First-principles data

At the DFT-r2SCAN level, Al$_{4}$P$_{2}$AsSb (Amm2) (biaxial ε$_{∥}$ = -0.75%, (001) plane) shows a d$_{max}$ from As to its first coordination shell of 2.481 angstrom and a lattice strain Δd/d$_{0}$ of the (001) planes of 0.705 %.
According to DFT-HSE06, In3AlAs2Sb2 (Cmm2) (-1% uniaxial strain along [010]) has a d$_{max}$ from As to its first coordination shell of 2.682 angstrom and an average transverse strain of 0.262 %.
According to DFT-r2SCAN, In$_{5}$As$_{3}$SO$_{2}$ (Pmm2) (-1.6% axial strain in the [100] direction) has a d$_{max}$ from As to its first coordination shell of 2.660 angstrom and an average transverse strain of 0.497 %.
According to DFT-r2SCAN, InGaAlVAs4 (Pm) (+1.6% uniaxial strain along [100]) has a d$_{max}$ from As to its first coordination shell of 2.633 angstrom and an average transverse strain of -0.420 %.
At the DFT-r2SCAN level, Be$_{2}$Sn$_{2}$P$_{3}$As (C2) (biaxial ε$_{∥}$ = -1.2%, (001) plane) shows a d$_{max}$ from As to its first coordination shell of 2.270 angstrom and a lattice strain Δd/d$_{0}$ of the (001) planes of 0.764 %.
According to DFT-r2SCAN, Sc$_{4}$PAs$_{3}$ (Cmmm) (+3% axial strain in the [010] direction) has a d$_{max}$ from As to its first coordination shell of 2.829 angstrom and an average transverse strain of -0.430 %.
According to DFT-r2SCAN, B4AlSb3As2 (Imm2) has a d$_{max}$ from As to its first coordination shell of 2.193 angstrom.
According to DFT-r2SCAN, Sr$_{3}$Al$_{2}$As$_{4}$ (C2/c) (biaxial ε$_{∥}$ = -0.75%, (100) plane) has a d$_{max}$ from As to its first coordination shell of 2.523 angstrom and a lattice strain Δd/d$_{0}$ of the (100) planes of 0.452 %.